Computed values

With rVV10, we obtain for a sheet of Hf2TaSe6 (C2/m) (1 layer) a computed band gap of 0.00 eV.

Calculations on tetragonal SrRh₂Zn₂ (I4/mmm) with HSE06 yield a computed band gap of 0.00 eV.

With HSE06, we obtain for cubic AuAg₃In₈ (1 1 1) (Pm-3m) (thickness t = 3.8 Å) a computed band gap of 0.00 eV.

Calculations on monoclinic Y₂Nb₂C₃ (1 1 0) (C2/m) (thickness t = 9.7 Å) with HISS+SOC yield a computed band gap of 0.00 eV.